r2SCAN predicts that calcium palladium gold silicide (Ca2Pd3AuSi4) (P-4m2) has a lightness (L*) of 79, a CIELAB a* (+ red, − green) of 4, a b* coordinate in CIELAB colour space of 13 and a chroma (C*ab) of 14.